Computed values

rev-vdW-DF2 predicts that an adatom of Cl on free-standing monolayer WS2 (2H) under 4% biaxial tension (remark: not checked against measurements) has a formation energy when neutral (from Cl2 gas) of 0.44 eV.
TASK on r2SCAN+rVV10 geometries predicts that a polar orthorhombic Hf$_{0.5}$Zr$_{0.5}$O$_{2}$(111) thin film (space group Pca2_1) with rhodium (111) top and bottom electrodes shorted together (6 cation planes thick, ordered alloy, fcc Rh strained to fit the film, abrupt single-domain model, polarization counted from cubic fluorite, with 1 O removed for each outermost cation at its top interface, polarized away from the top interface) (remark: not checked against measurements) has a shift of the top interface's electron barrier from the stoichiometric interface's of -0.50 eV.
r2SCAN gives the point defect Ag$_{i}$ in luzonite Ga$_{3}$AlAs$_{4}$ (P$\bar{4}$3m, cubic) (alloy with an ordered atomic arrangement) a Bader charge of the Ag atom (defect charge +1) of 0.12 e.
rev-vdW-DF2 predicts that the band of the Hf-O stretch of O bonded to Hf and two In (one mode per cell) at the reacting site after the step HfCl4 → HfCl3* + Cl* on bare bixbyite In2O3(111) (1.8 nm² cell) (remark: the product may have lower forms) has a mean length of the stretching bonds of 2.009 Å.
HSE06 gives the point defect S$_{O}$ in HfZrO$_{4}$ (HZO) (Pc, monoclinic) (O position, neighbour shell 2 Hf + 1 Zr averaging 2.11 Å, spin moment 1 μB at q = +1, 0 μB at q = 0) (remark: one charge is never the lowest (negative U); the host also self-traps holes; such values missed their lab check) an emission width at 0 K (hole capture at charge 0) of 0.45 eV.
rev-vdW-DF2 gives the band of the Si-O stretch of OH bonded to Si (mixed with the motion of the slab's own bonds; the higher in wavenumber of 2 such; 2 modes per cell) at the reacting site after the step O-HfCl3* + H2O → O-HfCl2(OH)* + HCl (earlier: HfCl4 binds at O-H and loses Cl as HCl) on OH-terminated α-cristobalite SiO$_{2}$(101) with 4.9 single Si-OH groups per nm² (simulation cell of 1.6 nm²) (remark: the product may have lower forms) a mean length of the stretching bonds of 1.627 Å.
HSE06 gives an added O atom (bonded to 1 Al at 1.72 Å and 1 Ga at 1.81 Å with an angle of 137°; 0.7 Å into the In0.5Ga0.5As from the interface) at an As dangling bond (backed by one Al, one Ga and one In) with O in place of the As (charge 0; 0.7 Å into the In0.5Ga0.5As from the interface) in a stack of Al2O3 on As-terminated In0.5Ga0.5As(001) (remark: one small model of the interface; the alloy is an ordered stand-in) an intrinsic-atomic-orbital (IAO) charge of O (ground state) of -0.87 e.
HSE06 on r2SCAN+rVV10 geometries predicts that yttrium-doped wurtzite AlN (16.7% of cation sites) with dopants only in alternate basal planes (free of stress, Al$_{40}$Y$_{8}$N$_{48}$ per cell, coherent 180° polarization switching through the hexagonal layered form) (remark: not checked against measurements) has a switching barrier of 253.1 meV per formula unit.
RPBE on rescaled r2SCAN geometries gives O trapped at a vacancy of C in NbC (Fm-3m) (O next to 6 Nb, including the vacancy's formation, O taken from H2O with release of H2, removed C referred to the pure element) (remark: not checked against measurements; the defect's cell may have distorted, which slightly raises its energy) a solution energy (without zero-point energy) of 0.05 eV and a solution energy (with zero-point energy from r2SCAN) of -0.18 eV.
HSE06 on r2SCAN geometries predicts that Ag on an interstitial site at the 90° Lomer dislocation in Si (silicon) (Fd$\bar{3}$m, cubic) (Burgers vector 1/2⟨110⟩, line along ⟨110⟩, glide plane (001), core structure: 5/7 ring, one defect per 15.4 Å of line) (remark: the same calculation in r2SCAN missed its lab check; the crystal between the cell's cores is strongly sheared) has a binding energy to the dislocation (positive if they attract, Fermi level 0.23 eV above the valence band) of 1.27 eV and a binding energy to the dislocation (positive if they attract, Fermi level 0.93 eV above the valence band) of 1.43 eV.
HSE06 ΔSCF gives an added O atom (bonded to 1 Si at 1.62 Å and 1 Hf at 1.97 Å with an angle of 149°; 0.7 Å into the amorphous SiO2 from the interface) at interstitial O (charge 0; 0.7 Å into the amorphous SiO2 from the interface) in a stack of bilayer of a-HfO$_{2}$ on top of a-SiO$_{2}$ (remark: atoms' shifts narrowly missed their lab check; one small model of the interface; includes a wider rearrangement of the stack; atoms move off their sites; includes this model's interface dipole) a core-level O 1s binding-energy shift (relative to the mean line inside the amorphous HfO2 without the defect) of 0.56 eV.
r2SCAN predicts that the V$_{Ga}$-S$_{O}$ associate in β-gallium oxide (charge -3, on the Ga site with 4 O at 1.84–1.87 Å, the Ga site with 4 O at 1.84–1.87 Å, the Ga site with 4 O at 1.84–1.87 Å and the O site with 3 Ga at 1.84–1.94 Å) has a Bader charge of O (one atom 3.4 Å from the defect's centre) of -1.29 e, a Bader charge of O (mean over 2 atoms 3.9 Å from the defect's centre) of -1.30 e, a Bader charge of Ga (mean over 2 atoms 5.5 Å from the defect's centre) of 1.84 e and a Bader charge of O (one atom 5.5 Å from the defect's centre) of -1.27 e.
ωB97M-V/SMD//B3LYP-D4 predicts that the intermediate in the aqueous cleavage of the In-O bond of In(OH)2(H2O)-OSn(OH)3 (a cluster model of an oxide of In, Ga, Zn or Sn, such as IGZO or ITO) by H2O2 (keeping its O-O bond) (3 further explicit waters, etchant at 1 mol/L, a path on which the metal first binds the new group; at this point: with the bond whole and a new group other than water on the metal) has a In-O Wiberg bond order (bond to the leaving group) of 0.37, an intrinsic atomic orbital charge on the central In of 1.59 e and an intrinsic atomic orbital charge on the leaving O of -0.88 e.
r2SCAN+rVV10//rev-vdW-DF2 gives the reaction MoO2(acac)2* + O* → MoO2(acac)* + CH3C(O)2CHC(CH3)O* on Mo(111) (acac: acetylacetonate) (remark: this method puts whole depositions too far uphill) a reaction energy (each species adsorbed separately) of -0.64 eV.
PBE0-D3(BJ)//ωB97X-D3(BJ) predicts that gaseous Ru(Me-amd)2(NH2)2(CO) (Me-amd: N,N'-dimethylacetamidinate) (remark: a species has a lower, rearranged form) has an energy of the triplet relative to the singlet of 9.8 kJ/mol.
r2SCAN+rVV10//rev-vdW-DF2 gives the reaction CH3OH* → CH3* + OH* on Ir(211) precovered with 1.6 hfac per nm² (1.82 nm² cell, hfac: hexafluoroacetylacetonate) (remark: the same calculation in rev-vdW-DF2 missed its lab check on clean surfaces' barriers; any barrier to entering the layer is left out) an energy of the transition state relative to the gas-phase reactant of -0.01 eV.
RPBE//r2SCAN+rVV10 predicts that an initially bare α-Al$_{2}$O$_{3}$(1$\bar{1}$02) slab carrying 6.6 adsorbed HBr per nm² (cell area 1.22 nm²) (remark: a rebuilt layer, which a real surface needn't reach) has a shift of the vacuum level from the unmodified surface (against the potential deep in the slab) of 1.83 eV.
PBEsol on HSE06 geometries predicts that the Zr$_{Hf}$-La$_{Hf}$ associate in monoclinic hafnium oxide (P2$_{1}$/c, monoclinic) (charge 0, spin 1/2, about C1 symmetry, nucleus: Zr with 7 O at 1.97 to 2.27 Å, part of the defect, 3.89 Å from the atom with the most spin) has a quadrupole coupling eQVzz/h of ⁹¹Zr of 30.4 MHz and a net spin on the atom (in its Voronoi cell) of 0.000 electrons.
LAK on r2SCAN geometries predicts that an O atom (bonded to 2 In and 2 Ga; 2.94 Å from the defect) at an O vacancy (charge 0; the missing O was bonded to 1 In, 1 Ga and 1 Zn; nearest metals Zn at 2.1 Å, In at 2.3 Å, Ga at 2.5 Å, Ga at 2.6 Å and Zn at 3.2 Å) in amorphous In-Ga-Zn oxide (In:Ga:Zn = 3:2:1) (remark: such values missed their lab check; a learned potential made the glass) has a quadrupole coupling C_Q of ¹⁷O of 3.62 MHz.
r2SCAN gives a Zn atom (bonded to 4 O; 2.99 Å from the defect) at an O vacancy holding one H (charge +1; as H on metal; the missing O was bonded to 3 In and 1 Ga; nearest metals Ga at 1.9 Å, In at 2.2 Å, In at 2.3 Å, In at 2.7 Å and Zn at 3.0 Å) in amorphous InGaZnO_x (In/Ga/Zn molar ratio 3/1/2) (remark: such values missed their lab check; a learned potential made the glass) a quadrupole coupling C_Q of ⁶⁷Zn of 30.2 MHz and a field-gradient asymmetry η of 0.51.
RPBE//r2SCAN+rVV10 gives initially clean Ge(100)-p(2×2) with buckled dimers after adsorption of 9.4 S atoms per nm² (cell area 1.28 nm²) (remark: a rebuilt layer, which a real surface needn't reach; r2SCAN+rVV10 missed its lab check on level shifts) a shift of the vacuum level from the unmodified surface (against the potential deep in the slab) of 1.30 eV.
LAK on r2SCAN geometries predicts that selenium-doped SiGe (F-43m) with a dopant concentration of 3.7×10²⁰ atoms/cm³ (1.56% of the germanium replaced) (ordered alloy, neutral dopants in a periodic supercell, undoped r2SCAN lattice parameters, without SOC) (remark: not checked against measurements; its carriers are neither clearly free nor bound) has a calculated gap between the doped cell's filled and empty bands (at the sampled k-points) of 0.068 eV.
r2SCAN on HSE06 geometries gives the point defect Ag$_{Al}$ in AlN (aluminum nitride) (charge +1, spin 3/2, about C3v symmetry, nucleus: Al with 4 N at 1.88 to 1.89 Å, 3.14 Å from the atom with the most spin, mean of 3 alike) (remark: the isotropic part lacks core polarization) an isotropic ²⁷Al hyperfine coupling a of -4.21 MHz and an axial ²⁷Al hyperfine coupling b (A∥ = a + 2b) of 0.39 MHz.
r2SCAN+rVV10 predicts that Pca21 Hf$_{0.5}$Zr$_{0.5}$O$_{2}$ with S replacing 1.56% of the anions (zero external stress, random alloy modelled by one Hf$_{16}$Zr$_{16}$O$_{63}$S SQS) has an effective coordination number of S of 3.3 and a mean bond length of S of 2.439 Å.